mercury aluminum telluride (HgAl2Te4) (I-4) was studied in PBE, where its computed least direct gap equals 1.12 eV.

Within r2SCAN+U+rVV10, manganese niobium chloride (MnNbCl6) (P2/m) is found to have an energy of formation of -1.52 eV/atom.